1. scandium chromium fluoride ScCrF5 (space group C2/c): r2SCAN+U (remark: the magnetic order is undecided) largest atomic moment 3.05 μB, magnetisation 0.45 T, lead of parallel spins over the best other order 0.0 meV per magnetic atom
2. gold ruthenium oxide Au3Ru2O6 (space group C2/m): DFT (r2SCAN) largest atomic moment 1.14 μB, magnetisation 0.00 T, size of the spin polarisation at Fermi level 0.00 %, lead of parallel spins over the best other order -37.2 meV per magnetic atom
3. copper palladium oxide Cu3PdO3 (space group P4_122): r2SCAN+U+rVV10 largest atomic moment 0.63 μB, magnetisation 0.00 T, lead of parallel spins over the best other order -16 meV per magnetic atom
4. sodium iron oxide NaFe3O5 (space group Pnnm): r2SCAN+U largest atomic moment 3.94 μB, magnetisation 0.00 T, lead of parallel spins over the best other order -188 meV per magnetic atom
5. Ti2GeO2 (space group C2/m): DFT (r2SCAN) (remark: the magnetic order is undecided) largest atomic moment 0.18 μB, magnetisation 0.00 T, size of the spin polarisation at Fermi level 0.00 %, lead of parallel spins over the best other order -1 meV per magnetic atom
6. Ni2GaAlS5 (space group P4/nmm): r2SCAN+rVV10 largest atomic moment 1.42 μB, magnetisation 0.00 T, lead of parallel spins over the best other order -57 meV per magnetic atom
7. Cu4 Fe1 Ga1 O11 Rh4 (space group P3m1): r2SCAN+U (remark: the magnetic order is undecided) largest atomic moment 3.61 μB, magnetisation 0.00 T
8. Ba2Ag2WTe5 (space group R-3m): DFT (r2SCAN) (remark: the magnetic order is undecided) largest atomic moment 2.19 μB, magnetisation 0.00 T, size of the spin polarisation at Fermi level 0.00 %, lead of parallel spins over the best other order -1 meV per magnetic atom
9. Fe2 Ge1 S8 Zn3 (space group P-42_1c): DFT (r2SCAN) largest atomic moment 3.43 μB, magnetisation 0.00 T, lead of parallel spins over the best other order -471 meV per magnetic atom
10. manganese zinc antimonide Mn2Zn3Sb4 (space group P-4m2): r2SCAN+rVV10 largest atomic moment 3.68 μB, magnetisation 0.00 T, size of the spin polarisation at Fermi level 0.00 %, lead of parallel spins over the best other order -8 meV per magnetic atom
11. tantalum vanadium iodide TaVI6 (space group P4_2/m): r2SCAN+U+rVV10 (remark: the magnetic order is undecided) largest atomic moment 2.58 μB, magnetisation 0.08 T, lead of parallel spins over the best other order 0.3 meV per magnetic atom
12. Y-V-W compound YV6W (space group Pmmn): DFT (r2SCAN) (remark: the magnetic order is undecided) largest atomic moment 1.29 μB, magnetisation 0.00 T, size of the spin polarisation at Fermi level 1 %